Simulation summary

1. rhombohedral AlBN$_2$ [R3]: PBE+D3(BJ) mean electron effective mass 0.49 electron masses
2. rhombohedral InGaZnO$_4$ [R3m], under biaxial strain of +1.5% in the (0001) plane: HSE06@PBE calculated smallest direct gap 2.829 eV [experiment: unstrained InGaZnO4 (R-3m): band gap 3.5 eV (single crystal)]
3. GeSi3O8 [C2]: DFT (PBEsol) volume 13 Å³ per atom
4. monoclinic ordered MgS$_{0.25}$Se$_{0.75}$ [Cc]: DFT (PBEsol) density 3.019 g/cm³, mean distance to the nearest neighbour 2.509 Å, lattice constant a 8.337 Å, lattice constant b 14.46 Å, lattice constant c 7.878 Å, β of the conventional cell 121.9 °
5. tetragonal PbTiO$_3$ [P4mm], ε_[110] = +1.6%, uniaxial: DFT (PBEsol) lattice constant a 3.909 Å, density 8.030 g/cm³, mean distance to the nearest neighbour 2.009 Å, shortest distance from Pb to its first shell of neighbours 2.522 Å, longest distance from Pb to its first shell of neighbours 2.816 Å [experiment: unstrained PbTiO3 (P4mm): density 7.9 g/cm³ (single crystal); unstrained PbTiO3 (tetragonal, P4mm): a = 3.902, c = 4.147 Å]
6. TlGaSeTe [P3m1], -2.4% biaxial strain in the (0001) plane: PBE+D3(BJ) calculated band gap 0.0 eV
7. V4MoCAs4 [P3m1]: PET-OMat-S (machine-learned potential) elastic constant C44 141.9 GPa, Poisson's ratio (Hill average) 0.250, longitudinal speed of sound in a polycrystal 6.445 km/s, transverse speed of sound in a polycrystal 3.722 km/s, elastic Debye temperature 509.7 K
8. rhombohedral GeTiO$_3$ [R$\bar{3}$], under biaxial strain of -2% in the (0001) plane: MS2 mean electron effective mass 1.42 electron masses